According to B3LYP, eskolaite (Cr2O3) has an ε_∞ of 5.47. Experimentally, it has an electronic permittivity of 6.5 (square of refractive index).
According to r2SCAN0, orthorhombic BiTaO4 has an ε_∞ of 4.76.